BLYP predicts that Al_Co in CdCo₂F₆ in P3̄1m (1 out of 6) has a total spin magnetic moment of the cell of 14 μB and a largest atomic spin magnetic moment of 2.559 μB.
GAM predicts that LaZnSi in P6̄m2 (remark: doubtful: it includes the strain energy of another functional's geometry) has an enthalpy of formation of -0.29 eV/atom.
DFT (PBEsol) gives Pb_Ge (site 3 of 3) in ordered RhGe₀.₇₅Si₀.₂₅ in Pm (1 out of 12) an average DOS within approximately ±0.4 eV of the Fermi level of 0.435 states/eV per atom.
hybrid DFT (HSE06) predicts that V_Sc⁰ in ScRuGa₅ in P4/mmm (calculated in a cell of 28 atoms) has an average DOS within approximately ±0.4 eV of the Fermi level of 0.336 states/eV per atom.
MGGAC predicts that Pt₄NaNi₁₁ in Ama2 (two widely spaced dopants) has an average DOS within approximately ±0.4 eV of the Fermi level of 0.943 states/eV per atom, a spin polarisation of the electronic states near the Fermi level of -69.89 %, a total spin magnetic moment of the cell of 20.9 μB and a largest atomic spin magnetic moment of 0.970 μB.
PET-OMAD-S (machine-learned potential) predicts that the (010) facet of ordered Cd₀.₂Hg₀.₂Zn₀.₆Te in Cm (t_film = 4.4 Å) has a surface energy per unit area of 0.23 J m⁻².
rVV10 gives Pt₂NiPdS₈ in P1̄ an enthalpy of formation of -0.40 eV/atom.
BEEF-vdW predicts that the (110) facet of Ni₄AgAl₅ in P4/mmm (t_film = 4.1 Å) has a work function Φ of 4.86 eV.